With DFT (r2SCAN), we obtain for interstitial C paired with Co substituting for Cu in copper (space group Fm-3m) (108-site supercell, pair separation 1.77 Å, 4 common host neighbors, C coordinated by 5 Cu) a d_min(C-Cu) of 1.92 angstrom.